DFT results

crystal	space group	case	method	remark	ΔE$_f$ [eV per atom]
trigonal ZrNiCuAl	P-3m1	-	GGA-PBEsol	-	-0.52
orthorhombic Ca$_2$Cu$_2$AsSb	Pmma	-	rMS-RPBEl	doubtful: it includes the strain energy of another functional's geometry	-0.72
Pt3PdCoNiGe6	Pm	-	r²SCAN	-	-0.24
hexagonal NbS	P-6m2	-	PET-OMat-S (machine-learned potential)	-	-0.89
tetragonal Y$_3$ZrIr$_2$Rh$_2$	P4mm	superlattice period 2 + 2	r²SCAN	-	-0.92
trigonal AgLaPd$_2$Al$_2$	P-3m1	-	r2SCAN+SOC	-	-0.69
monoclinic VPdIr$_2$Pt$_2$	Cm	superlattice period 2 + 2	MACE-MPA-0 (machine-learned potential)	-	-0.22
Zn2Cd2SSeTe2	C2	1 + 1 superlattice	HSE	-	-0.68